Calculated properties

| Compound | Case | Theory | Remark | Energy of mixing from BiBr3 and BiCl3 as such sheets [meV/atom] |
|---|---|---|---|---|
| ordered BiBr0.5Cl2.5 | isolated sheet | r2SCAN meta-GGA | doubtful: the cell and its end members may not have kept one structure | 0.438 |